Calculated properties

We ran r2SCAN+rVV10 on one H2O molecule in non-crystalline SiBCN with 8 atom % H (represented by Si28B24N54C8H10) (at one cell's lowest site, centred 1.9 Å from the nearest atom of the undisturbed glass, closest contact O to B 1.61 Å) (remark: not checked against measurements; the glass is a bond-switching model; for the intact gas, which may also react with the glass) and found that its solution energy E_sol (gas-phase reference, negative = bound) is -1.10 eV and its solution-energy zero-point correction ΔE_ZPE is 0.14 eV.

We ran detailed balance with unit sticking on rev-vdW-DF2 on AlClF2 adsorbed on Al/Ir-terminated IrAl(110) (remark: this method missed its lab check on binding energies) and found that its common logarithm of the desorption rate coefficient k_des in s⁻¹ at 200 °C is -5.2, its common logarithm of the desorption rate coefficient k_des in s⁻¹ at 300 °C is -1.3 and its common logarithm of the desorption rate coefficient k_des in s⁻¹ at 400 °C is 1.4.

We ran rev-vdW-DF2 on Al(CH3)3 on Al-terminated θ-CuAl2(001) with 5.5 preadsorbed Cl atoms per nm² (1.46 nm² cell) (remark: this method missed its lab check on clean surfaces; the surface itself rearranges; the layer rearranges into a higher form than its reference, and a lower one may exist) and found that its Ead (negative = bound) is -0.87 eV.

When an O atom (bonded to 3 In and 1 Ga; 3.59 Å from the defect) at interstitial H (charge -1; as a hydroxyl; nearest metals In at 2.7 Å, In at 2.8 Å, In at 2.8 Å, Ga at 2.8 Å and Ga at 2.9 Å) in a-InGaZnO4 (low density, 4.75 g/cc) is calculated with HSE06 on r2SCAN geometries (remark: such values missed their lab check; a learned potential made the glass; it may ionize in a larger cell; metals trap two of the electrons, and in HSE06 such forms are almost never as stable as charge +1; includes a lasting rearrangement of the glass; the sign means little, as η is near 1), the C_Q(¹⁷O) is -0.83 MHz.

When the cleavage of the Si–O bond by aqueous NH2O⁻ in the Si(OH)F2-OSiH3 cluster model of SiO2 (3 further explicit waters, etchant at 1 mol/L, associative path) is calculated with r2SCAN-D4/SMD//B3LYP-D4 (remark: this method missed its lab check), the ΔGPC relative to isolated reactants (T = 25 °C) is -37.4 kJ mol⁻¹.

We ran HSE06 on r2SCAN geometries on a Ga atom (neighbours O at 1.79, 1.83 and 1.85 Å; H at 1.70 Å; nearest metal Ga at 3.00 Å; 1.7 Å from the defect) at an O vacancy holding one H (charge 0; as H on metal; the missing O was bonded to 2 Ga and 1 Zn; nearest metals Ga at 1.6 Å, Ga at 1.9 Å, Zn at 2.5 Å, Zn at 3.0 Å and Zn at 3.3 Å) in amorphous Ga-Zn mixed oxide with a molar Ga-to-Zn ratio of 1:1 (remark: not checked against measurements; a learned potential made the glass; this method's Ga and In couplings were 30 to 70% too small in two measured radicals; the isotropic part lacks core polarization; this form is never the stable one in HSE06) and found that its ⁶⁹Ga Fermi-contact hyperfine constant is 198 MHz, its ⁶⁹Ga hyperfine tensor eigenvalue closest to zero is 179 MHz, its ⁶⁹Ga hyperfine principal value (intermediate in magnitude) is 179 MHz and its largest-magnitude principal value of the ⁶⁹Ga hyperfine tensor is 236 MHz.

We ran r²SCAN on an O atom (bonded to 2 In and 2 Zn; 3.07 Å from the defect) at an O vacancy holding two H (charge +2; as one H on metal and a hydroxyl; the missing O was bonded to 2 Ga and 1 Zn; nearest metals Ga at 1.8 Å, Zn at 1.9 Å, Ga at 2.0 Å, Ga at 3.2 Å and Ga at 3.4 Å) in amorphous In-Ga-Zn oxide (In:Ga:Zn = 1:1:4) (remark: such values missed their lab check; a learned potential made the glass) and found that its C_Q(¹⁷O) is 2.91 MHz and its asymmetry ηQ of the quadrupole coupling tensor is 0.89.

When an extra Mg atom in amorphous Ta4N5 (relaxed from the largest voids, mean over sites) is calculated with r²SCAN (remark: a learned potential made the glass), the QTAIM charge of Mg at the saddle point of the hop with the smallest migration barrier is 1.68 e, the atomic volume of Mg from Bader analysis, saddle point of the easiest hop is 5.2 Å3, the m_Mg at the transition state (TS) of the lowest-barrier hop is 0.0 μB and the distance between Mg and the closest neighboring atom at the saddle point of the lowest-barrier jump is 1.99 Å.

We ran r2SCAN+rVV10 on B-doped wurtzite AlN (8.33% of cations replaced), dopants in full columns along [0001] (stress-free, Al44B4N48 cell, uniform polarization reversal through the layered hexagonal structure) (remark: not checked against measurements) and found that its polarization reversal barrier is 319.6 meV per formula unit and its total energy change on polarization reversal with the dopant configuration frozen is 0.0 meV per formula unit.

When the aqueous half-reaction [Ru(NH3)2(H2O)4]³⁺ + e⁻ ⇌ [Ru(NH3)2(H2O)4]²⁺ is calculated with ωB97M-V/C-PCM//B3LYP-D4 with no outer waters and a literature proton hydration energy (remark: the same calculation in ωB97M-V/SMD missed its lab check), the standard reduction potential vs. SHE is 1.29 V.

When polar orthorhombic (Pca21) Hf0.25Zr0.75O2 with Ce on 3.12% of the cation sites (stress-free, one quasi-random Zr24Hf7CeO64 cell, single domain, axis 1 the long one and 3 along the polarization as counted from fluorite) is calculated with PBEsol (remark: not checked against measurements), the stiffness matrix element C11 is 366 GPa, the stiffness matrix element C22 is 378 GPa, the stiffness matrix element C33 is 365 GPa, the stiffness matrix element C23 is 127 GPa, the stiffness matrix element C13 is 114 GPa and the stiffness matrix element C12 is 147 GPa.

When the chd ligand (1,3-cyclohexadiene) bound to the Ir(211) surface (chd: 1,3-cyclohexadiene) is calculated with RPBE//rev-vdW-DF2 (remark: the same calculation in rev-vdW-DF2 missed its lab check on binding energies), the G_ads (harmonic), 10 Pa, 200 °C is -0.65 eV, the G_ads (harmonic), 10 Pa, 300 °C is -0.36 eV and the G_ads (harmonic), 10 Pa, 400 °C is -0.08 eV.